Simulation summary

At the r2SCAN+rVV10 level, a rearranged form of bare β-Si3N4(0001), after adsorbing 9.3 Cl per nm² (1.50 nm² cell) (remark: a rebuilt layer, which a real surface needn't reach; from a provisional projection) shows an average ICOHP of uncleaved silicon–nitrogen back bonds before the surface is modified (raised surface Si with 2 added Cl attached) of -9.89 eV and a mean ICOHP of unbroken Si–N backbonds after surface modification (lifted surface Si bound to 2 added Cl) of -7.90 eV.